Simulation summary

crystal, case, functional, remark, result
reaction of adsorbed cyclo[C(CH(CH3)2)CH(O)CHC(CH3)CHCH] with adsorbed O to adsorbed cyclo[C(CH(CH3)2)CH(O)CHC(CH2)CHCH] and OH on Ru(0001), -, harmonic transition-state theory on r2SCAN+rVV10//rev-vdW-DF2, the same calculation in rev-vdW-DF2 missed its lab check on barriers, "log10 of the forward rate constant in s⁻¹ at 200 °C, per site at unit coverages -0.5; log10 of the forward rate constant in s⁻¹ at 300 °C, per site at unit coverages 1.8; log10 of the forward rate constant in s⁻¹ at 400 °C, per site at unit coverages 3.5; log10 of the reverse rate coefficient in s⁻¹ per surface site at 300 °C, for unit coverages of the reacting species 2.8"
the reaction IrF* + H* → Ir* + HF* on Ir(111), -, harmonic transition-state theory on r2SCAN+rVV10//rev-vdW-DF2, "the same calculation in rev-vdW-DF2 missed its lab check on barriers; the saddle is only one stage's, and another may be higher; DFT didn't follow the whole path", "log10 of the forward rate constant in s⁻¹ at 200 °C, per site at unit coverages -4.9; log10 of the forward rate constant in s⁻¹ at 300 °C, per site at unit coverages -1.8; log10 of the forward rate constant in s⁻¹ at 400 °C, per site at unit coverages 0.4; log10 of the reverse rate coefficient in s⁻¹ per surface site at 300 °C, for unit coverages of the reacting species 11.7"
decomposition step of surface-bound cyclic C(CO)CHCHCHCH to cyclic C(C)CHCHCHCH plus adsorbed O on Rh(211), -, harmonic transition-state theory on r2SCAN+rVV10//rev-vdW-DF2, the same calculation in rev-vdW-DF2 missed its lab check on barriers; the slab's lower magnetic state isn't used, "lg(k_fwd/s⁻¹) at 200 °C 4.2; lg(k_fwd/s⁻¹) at 300 °C 5.7; lg(k_fwd/s⁻¹) at 400 °C 6.7; log10 of the reverse rate coefficient in s⁻¹ per surface site at 300 °C, for unit coverages of the reacting species 3.7; log10 of the reaction probability per incident gas molecule at 300 °C 0.0"
SiCl3OH* → SiCl2OH* + Cl* on the Si-terminated Mo3Si(110) surface, -, harmonic transition-state theory on optB88-vdW//rev-vdW-DF2, the same calculation in rev-vdW-DF2 missed its lab check on barriers; DFT didn't follow the whole path, "lg(k_fwd/s⁻¹) at 200 °C 9.0; lg(k_fwd/s⁻¹) at 300 °C 9.5; lg(k_fwd/s⁻¹) at 400 °C 9.8; log10 of the reverse rate coefficient in s⁻¹ per surface site at 300 °C, for unit coverages of the reacting species 1.9; log10 of the reaction probability per incident gas molecule at 300 °C -2.1"
Ir(CH2CHCH2)(CO)(ads) → Ir(CH2CHCH2)(ads) + CO(ads) on mixed-terminated (Al/Ir) IrAl(110), -, harmonic transition-state theory on RPBE//rev-vdW-DF2, -, "lg(k_fwd/s⁻¹) at 200 °C 6.3; lg(k_fwd/s⁻¹) at 300 °C 7.4; lg(k_fwd/s⁻¹) at 400 °C 8.1; log10 of the reverse rate coefficient in s⁻¹ per surface site at 300 °C, for unit coverages of the reacting species 6.1"
conversion of adsorbed Mo(NH2)Cl to adsorbed Mo(HCl)(NH) on Mo/N-terminated β-Mo2N(001), -, harmonic transition-state theory on optB88-vdW//rev-vdW-DF2, the same calculation in rev-vdW-DF2 missed its lab check on barriers; the program warned about an electronic state, lg(k_fwd/s⁻¹) at 200 °C -14.2; lg(k_fwd/s⁻¹) at 300 °C -9.2; lg(k_fwd/s⁻¹) at 400 °C -5.7
reaction of adsorbed N(CH3)2 with adsorbed NH3 to form adsorbed HN(CH3)2 and NH2 on Mo(110), -, harmonic transition-state theory on r2SCAN+rVV10//rev-vdW-DF2, the same calculation in rev-vdW-DF2 missed its lab check on barriers, "log10 of the forward rate constant in s⁻¹ at 200 °C, per site at unit coverages 4.5; log10 of the forward rate constant in s⁻¹ at 300 °C, per site at unit coverages 5.8; log10 of the forward rate constant in s⁻¹ at 400 °C, per site at unit coverages 6.8; log10 of the reverse rate coefficient in s⁻¹ per surface site at 300 °C, for unit coverages of the reacting species 6.1"
reaction Cu(hfac)2* → Cu(CF3C(O)CC(CF3)O)(hfac)* + H* on Al-terminated θ-CuAl2(001) precovered with 3.8 C2H5 per nm², "1.83 nm² cell, hfac: hexafluoroacetylacetonate", harmonic transition-state theory on rev-vdW-DF2, "this method missed its lab check on clean surfaces' barriers; the surface itself rearranges; the barrier may be too high, as the path starts above the reactants' lowest state; the layer rearranges into a higher form than its reference, and a lower one may exist; may be too fast, as any rise to the separated fragments isn't counted", lg(k_fwd/s⁻¹) at 200 °C -9.3; lg(k_fwd/s⁻¹) at 300 °C -5.4; lg(k_fwd/s⁻¹) at 400 °C -2.6
the reaction Si2H6* + F* → SiH3SiH2* + HF* on Si-terminated TaSi2(10-12), -, harmonic transition-state theory on rev-vdW-DF2, "this method missed its lab check on barriers; an adsorbate has partly split; a lower path, on which other bonds change too, may exist; a much lower path may exist", "log10 of the forward rate constant in s⁻¹ at 200 °C, per site at unit coverages -9.2; log10 of the forward rate constant in s⁻¹ at 300 °C, per site at unit coverages -5.0; log10 of the forward rate constant in s⁻¹ at 400 °C, per site at unit coverages -2.0"
dissociation of adsorbed SiH3N(CH3)2 into adsorbed N(CH3)2 and SiH3 on Si-terminated hexagonal MoSi2(10-11), -, harmonic transition-state theory on optB88-vdW//rev-vdW-DF2, the same calculation in rev-vdW-DF2 missed its lab check on barriers, "lg(k_fwd/s⁻¹) at 200 °C 6.3; lg(k_fwd/s⁻¹) at 300 °C 7.3; lg(k_fwd/s⁻¹) at 400 °C 8.0; log10 of the reverse rate coefficient in s⁻¹ per surface site at 300 °C, for unit coverages of the reacting species 1.1; log10 of the reaction probability per incident gas molecule at 300 °C -4.0"
the reaction CC(O)CHC(CF2)O* → CHC(CF2)O* + CCO* on Cu(111), -, harmonic transition-state theory on RPBE//rev-vdW-DF2, "a lower path, on which other bonds change too, may exist", "lg(k_fwd/s⁻¹) at 200 °C 4.9; lg(k_fwd/s⁻¹) at 300 °C 6.4; lg(k_fwd/s⁻¹) at 400 °C 7.5; log10 of the reverse rate coefficient in s⁻¹ per surface site at 300 °C, for unit coverages of the reacting species 0.0"
the reaction CH2CHCCH* → CH2CHCC* + H* on Al/Rh-terminated RhAl(110), -, harmonic transition-state theory on rev-vdW-DF2, this method missed its lab check on barriers, "lg(k_fwd/s⁻¹) at 200 °C 2.8; lg(k_fwd/s⁻¹) at 300 °C 4.9; lg(k_fwd/s⁻¹) at 400 °C 6.4; log10 of the reverse rate coefficient in s⁻¹ per surface site at 300 °C, for unit coverages of the reacting species 6.1; log10 of the reaction probability per incident gas molecule at 300 °C 0.0"
the reaction cyclo[CH(SiCl2)CHCHCHCH]* → (Cp)* + SiCl2* on Si-terminated NbSi2(10-12), -, harmonic transition-state theory on rev-vdW-DF2, this method missed its lab check on barriers, "lg(k_fwd/s⁻¹) at 200 °C 6.7; lg(k_fwd/s⁻¹) at 300 °C 8.0; lg(k_fwd/s⁻¹) at 400 °C 9.0; log10 of the reverse rate coefficient in s⁻¹ per surface site at 300 °C, for unit coverages of the reacting species 8.6"
"δ-Ni2Si(100) (axes b < a < c), Ni-terminated: cyclo[CH(SiH)CHCHCHCH]* → cyclo[CH(Si)CHCHCHCH]* + H*", -, harmonic transition-state theory on rev-vdW-DF2, this method missed its lab check on barriers, "lg(k_fwd/s⁻¹) at 200 °C 13.0; lg(k_fwd/s⁻¹) at 300 °C 13.1; lg(k_fwd/s⁻¹) at 400 °C 13.1; log10 of the reverse rate coefficient in s⁻¹ per surface site at 300 °C, for unit coverages of the reacting species 11.4"
reaction Al(CH3CH(CH3)O)(N(CH3)2)* → Al(CH3CH(CH3)O)* + N(CH3)2* on Al-terminated Al3Ti(110), -, harmonic transition-state theory on r2SCAN+rVV10//rev-vdW-DF2, the same calculation in rev-vdW-DF2 missed its lab check on barriers, "lg(k_fwd/s⁻¹) at 200 °C 1.6; lg(k_fwd/s⁻¹) at 300 °C 3.8; lg(k_fwd/s⁻¹) at 400 °C 5.3; log10 of the reverse rate coefficient in s⁻¹ per surface site at 300 °C, for unit coverages of the reacting species 8.1"
the reaction NH3* + I* → NH2* + HI* on N/Ti-terminated TiN(100), -, harmonic transition-state theory on rev-vdW-DF2, this method missed its lab check on barriers; a lower minimum lies just before the saddle, "log10 of the forward rate constant in s⁻¹ at 200 °C, per site at unit coverages -6.4; log10 of the forward rate constant in s⁻¹ at 300 °C, per site at unit coverages -3.0; log10 of the forward rate constant in s⁻¹ at 400 °C, per site at unit coverages -0.6"